HgTe (mercury(II) telluride) (P6₃/mmc), under an applied pressure of 2 GPa by r²SCAN (remark: doubtful: it relaxed to a cell whose proportions differ from the given one's by over 8%) → density of electronic states g(E) within roughly 0.2 eV on either side of the Fermi level 0.484 states/eV per atom, avg. Fermi velocity vF 2.464 10⁵ m/s
TlMnOSe (P4/nmm) by r²SCAN → net spin moment 0.99 μB/atom
Be₂Si₂P₃Bi (C2) by PBEsol (remark: without LO-TO splitting) → highest optical phonon frequency at Γ 588 1/cm
TaV₂Ni₆Zn₃ (Cmmm) by HSE06 → bulk modulus K 184 GPa
LiYTi2O6 (R3), +0.5% uniaxial strain along [11-20] by PBEsol0 → calculated band gap 5.54 eV
C₄H₄TlI₃N₂ (P1̄), under an applied pressure of 4 GPa by r2SCAN+D3(BJ) → maximum first-shell N–neighbour separation r_max 1.327 Å, volume strain εV -21.06 %
Bi₂Sb₂S₃Te₃ (P2/m) by optB88-vdW (remark: doubtful: it includes the strain energy of another functional's geometry) → heat of formation -0.29 eV atom⁻¹
CoCuAuNi2 (P4mm), -0.8% biaxial strain in the (001) plane by PBEsol → perpendicular strain ε⊥ along the (001) normal 1.330 %
Hf₄Co₂NiPd (Pmm2) by PBEsol → V/N 16.0 Å3/atom
Nb₃CoNi₂Si₃ (P3m1) by r²SCAN → V/N 14.9 Å3/atom
IrCu5 (R32), -0.75% biaxial strain in the (10-10) plane by HSE12s → density of electronic states g(E) within roughly 0.2 eV on either side of the Fermi level 0.277 states/eV per atom, elastic strain energy 0.957 meV per atom, average in-plane normal stress (+ tensile, − compressive) -1.672 GPa
Ir2Ga2Sn (P-3m1) by HSE12 (remark: without LO-TO splitting) → highest optical phonon frequency at Γ 232 1/cm
Nb₈Mo (I4/mmm) by GFN1-xTB (tight binding) → lowest optical phonon frequency at Γ (imaginary shown as negative) 73.13 1/cm
In₂Sb₄N₃P₃ (P3m1), using the Ga₂Sb₄N₃P₃ cell parameters by rVV10 → mean distance to the closest neighbouring atom 2.380 Å, mean radius of the first coordination shell around the indium site 2.435 Å
CaPdCl₆ (R3̄m), using the SrPdCl₆ cell parameters by rev-vdW-DF2 → calculated band gap 0.54 eV
NbPt₃S₃Se₅ (P3m1) by r2SCAN+D3(BJ) → lowest optical phonon frequency at Γ (imaginary shown as negative) 18.79 1/cm
Ge₂Te₂Se (Cmc2₁) by PBEsol → density of electronic states g(E) within roughly 0.2 eV on either side of the Fermi level 0.440 states/eV per atom
C₂N₄O₄S₃ (C2/c), -3% equibiaxial strain in (001), other strain components zero by r2SCAN+rVV10 → electron band mass 2.45 m_e
BaNbAs2 (P63/mmc) by SevenNet-l3i5 (machine-learned potential) → V/N 25.7 Å3/atom
CdAlAsTe (R3m) by r²SCAN → density ρ 5.028 g/cm3, mean distance to the closest neighbouring atom 2.581 Å, unit-cell parameter a 4.237 Å, c 21.80 Å, ⟨d⟩ from the As site to its 4 NNs 2.554 Å
La₄PTe₂O (P2/m) by PBEsol → V/N 26.7 Å3/atom
Ta₇V (Pmmm) by PBEsol → V/N 17.2 Å3/atom
Sc₆Al₂O (Fm3̄m) by PBEsol → density of electronic states g(E) within roughly 0.2 eV on either side of the Fermi level 0.950 states/eV per atom, polycrystalline shear modulus in the Voigt-Reuss-Hill approximation 52.85 GPa, polycrystalline Young's modulus (Hill) 131.2 GPa, elastic constant C11 135.7 GPa, elastic constant C12 58.83 GPa, elastic constant C44 65.42 GPa
Co₃Ag₆Sn₂Bi (P3m1) by PBEsol (remark: doubtful) → net spin moment 0.15 μB/atom